First-principles data

formula & space group & measured & method & remark & formation energy from the elements [eV/atom] \\
\hline
orthorhombic intermetallic PdFe$_{2}$ & Immm & - & PET-OMat-S (machine-learned potential) & doubtful: it relaxed to a cell whose proportions differ from the given one's by over 8% & 0.02 \\
AgTaAs2 & R-3m & - & PET-OMAD-S (machine-learned potential) & - & -0.04 \\
tetragonal intermetallic TaWMo & I4mm & - & PET-OMat-S (machine-learned potential) & - & -0.14 \\
hexagonal strontium hafnium ruthenium silicide (SrHfRu$_{6}$Si$_{4}$) & P6/mmm & - & PBE & doubtful: it includes the strain energy of another functional's geometry & -0.42 \\
tetragonal cadmium mercury tin selenide (CdHgSnSe$_{4}$) & I$\bar{4}$ & - & PET-OMat-S (machine-learned potential) & - & -0.38 \\
monoclinic tantalum titanium carbide (Ta$_{3}$TiC$_{4}$) & C2/m & - & PBE & - & -0.75 \\
trigonal Pb$_{2}$SSe & P3m1 & - & PET-OMat-S (machine-learned potential) & - & -0.48 \\
rhombohedral AsP$_{3}$Zn$_{6}$ & R$\bar{3}$m & - & PET-MAD-S 1.6 (machine-learned potential) & - & -0.09 \\
Au2S3 & Fdd2 & - & MACE-MPA-0 (machine-learned potential) & - & 0.07 \\
tetragonal O$_{4}$SiZn$_{2}$ & I4/mmm & O4SiZn2 (R-3): formation enthalpy -1643.1 kJ/mol, or -2.4328 eV/atom (298 K) & RPBE & doubtful: it includes the strain energy of another functional's geometry & -1.40 \\
SnSiGe2 & P3m1 & - & r2SCAN & doubtful: it includes the strain energy of another functional's geometry & 0.11 \\
monoclinic indium gallium oxide (InGa$_{3}$O$_{6}$) & Cm & - & SCAN & doubtful: it includes the strain energy of another functional's geometry & -2.01 \\
monoclinic intermetallic FeCo$_{3}$ & C2/m & - & r2SCAN & doubtful: it includes the strain energy of another functional's geometry & -0.03 \\
In4SbAs3 & P3m1 & - & PET-OMat-S (machine-learned potential) & - & -0.18 \\
rhombohedral In$_{2}$SeTe & R3m & - & PBE+D3(BJ) & - & -0.36 \\
rhombohedral Ge$_{2}$Si$_{2}$Sn & R3m & - & PBE & - & 0.10 \\